Calculated properties

Q: What does r2SCAN meta-GGA give for ZnO (P63mc) with B on 6.25% of the Zn sites (2.6×10²¹ cm⁻³) (periodic array of neutral dopants, at the undoped r2SCAN lattice, no spin-orbit coupling) (remark: not checked against measurements)?
A: The rms electron–impurity matrix element times supercell volume at momentum transfer 0.60 Å⁻¹, 1.05 eV from the band edge is 63 eV Å³.

Q: What does TASK on r²SCAN geometries give for Si3Ge (P-4m2) with Sb on 2.08% of the Si sites (7.5×10²⁰ cm⁻³) (ordered alloy, periodic array of neutral dopants, site beside 2 Si and 2 Ge, at the undoped r2SCAN lattice, site symmetry mm2, no spin-orbit coupling) (remark: not checked against measurements; another form is close in energy, and other methods may prefer it)?
A: The rms electron–impurity matrix element times supercell volume at momentum transfer 0.57 Å⁻¹, 0.21 eV from the band edge is 13 eV Å³.

Q: What does r2SCAN meta-GGA give for GaN (hexagonal, P63mc) with 2.78% Se occupancy on the N site (1.2×10²¹ cm⁻³) (without spin-orbit coupling, periodic arrangement of neutral dopant atoms, undoped bulk r2SCAN cell dimensions) (remark: not checked against measurements)?
A: The rms electron–impurity matrix element times supercell volume at momentum transfer 0.61 Å⁻¹, 1.21 eV from the band edge is 52 eV Å³.

Q: What does TASK on r²SCAN geometries give for InAs (F-43m) with 6.25% of the As atoms replaced by Te (1.1×10²¹ cm⁻³) (periodically arranged neutral impurities, cell dimensions from r2SCAN+rVV10 for the undoped crystal, no spin-orbit interaction) (remark: not checked against measurements)?
A: The rms electron–impurity matrix element times supercell volume at momentum transfer 1.03 Å⁻¹, 1.19 eV from the band edge is 19 eV Å³.

Task: estimate the LAK on r²SCAN geometries result for S-doped β-Ga$_2$O$_3$ (C2/m, 2.78% of O sites substituted, 1.6×10²¹ cm⁻³) (periodic array of neutral dopants, site beside 3 Ga (1 of them tetrahedral), at the undoped r2SCAN lattice, no spin-orbit coupling) (remark: not checked against measurements).
Answer: rms electron–impurity matrix element times supercell volume at momentum transfer 0.67 Å⁻¹, 1.21 eV from the band edge 17 eV Å³

Task: estimate the r2SCAN meta-GGA result for SiGe (space group F-43m) doped with 2.2×10²⁰ cm⁻³ C occupying 0.926% of the Ge sublattice (ordered alloy, periodically repeated neutral dopants, lattice constants fixed at the undoped r2SCAN values, no SOC) (remark: not checked against measurements).
Answer: rms electron–impurity matrix element times supercell volume at momentum transfer 0.38 Å⁻¹, 0.00 eV from the band edge 75 eV Å³

Q: What does LAK on r²SCAN geometries give for SiGe (space group F-43m) doped with 3.7×10²⁰ cm⁻³ Bi occupying 1.56% of the Si sublattice (ordered alloy, periodically repeated neutral dopants, lattice constants fixed at the undoped r2SCAN values, no SOC) (remark: not checked against measurements)?
A: The rms electron–impurity matrix element times supercell volume at momentum transfer 0.57 Å⁻¹, 0.04 eV from the band edge is 62 eV Å³.

Q: What does LAK on r²SCAN geometries give for ZnO (hexagonal, P63mc) with 6.25% Sc occupancy on the Zn site (2.6×10²¹ cm⁻³) (without spin-orbit coupling, periodic arrangement of neutral dopant atoms, undoped bulk r2SCAN cell dimensions) (remark: not checked against measurements)?
A: The rms electron–impurity matrix element times supercell volume at momentum transfer 0.60 Å⁻¹, 1.05 eV from the band edge is 16 eV Å³.

Task: estimate the TASK on r²SCAN geometries result for germanium-doped SnO$_2$ (space group P42/mnm) with 4.17% of the tin substituted (1.1×10²¹ dopant atoms/cm³) (without spin-orbit coupling, periodic arrangement of neutral dopant atoms, undoped bulk r2SCAN cell dimensions) (remark: not checked against measurements).
Answer: rms electron–impurity matrix element times supercell volume at momentum transfer 0.65 Å⁻¹, 1.50 eV from the band edge 3 eV Å³

Task: estimate the HSE06 on r²SCAN geometries result for Si$_3$Ge (P-4m2) containing 1.5×10²¹ Te atoms/cm³ in place of 12.5% of the Ge atoms (ordered alloy, periodically repeated neutral dopants, lattice constants fixed at the undoped r2SCAN values, no SOC) (remark: not checked against measurements).
Answer: rms electron–impurity matrix element times supercell volume at momentum transfer 1.14 Å⁻¹, 0.20 eV from the band edge 180 eV Å³

Task: estimate the HSE06 on r²SCAN+rVV10 geometries result for the 2H polytype of MoS$_2$ (P63/mmc) with rhenium replacing 12.5% of the molybdenum (2.3×10²¹ dopant atoms per cm³) (periodically doped bulk layered solid, neutral dopants, cell held at the pristine r2SCAN+rVV10 size and shape, no spin-orbit interaction) (remark: not checked against measurements).
Answer: rms electron–impurity matrix element times supercell volume at momentum transfer 1.14 Å⁻¹, 0.02 eV from the band edge 24 eV Å³

Q: What does LAK on r²SCAN geometries give for Sn-doped Si$_3$Ge (P-4m2, 6.25% of Ge sites substituted, 7.5×10²⁰ cm⁻³) (ordered alloy, periodically repeated neutral dopants, lattice constants fixed at the undoped r2SCAN values, no SOC) (remark: not checked against measurements)?
A: The rms electron–impurity matrix element times supercell volume at momentum transfer 0.57 Å⁻¹, 0.21 eV from the band edge is 3 eV Å³.

Q: What does HSE06 on r²SCAN geometries give for ZnO (hexagonal, P63mc) with 2.78% La occupancy on the Zn site (1.2×10²¹ cm⁻³) (without spin-orbit coupling, periodic arrangement of neutral dopant atoms, undoped bulk r2SCAN cell dimensions) (remark: not checked against measurements)?
A: The rms electron–impurity matrix element times supercell volume at momentum transfer 0.60 Å⁻¹, 1.05 eV from the band edge is 60 eV Å³.

Task: estimate the LAK on r²SCAN geometries result for H-doped β-Ga$_2$O$_3$ (C2/m, 1.11% of O sites substituted, 6.3×10²⁰ cm⁻³) (r2SCAN cell dimensions of the dopant-free crystal, periodic neutral dopants, site 3-fold coordinated by Ga (1 of these tetrahedral), local point group m, spin-orbit effects excluded) (remark: not checked against measurements; another form is close in energy, and other methods may prefer it).
Answer: rms electron–impurity matrix element times supercell volume at momentum transfer 0.56 Å⁻¹, 0.92 eV from the band edge 160 eV Å³

Q: What does TASK on r²SCAN geometries give for InGaZnO$_4$:Al (R3m, 25% substitution on the Ga site, [Al] = 3.1×10²¹ cm⁻³) (crystal with separate Ga and Zn layers, neutral dopants in a periodic supercell, undoped r2SCAN lattice parameters, without SOC) (remark: not checked against measurements)?
A: The rms electron–impurity matrix element times supercell volume at momentum transfer 1.12 Å⁻¹, 2.69 eV from the band edge is 28 eV Å³.

Q: What does TASK on r²SCAN geometries give for Si$_3$Ge (P-4m2) containing 1.5×10²¹ Sb atoms/cm³ in place of 12.5% of the Ge atoms (ordered alloy, periodically repeated neutral dopants, lattice constants fixed at the undoped r2SCAN values, no SOC) (remark: not checked against measurements)?
A: The rms electron–impurity matrix element times supercell volume at momentum transfer 1.14 Å⁻¹, 0.20 eV from the band edge is 67 eV Å³.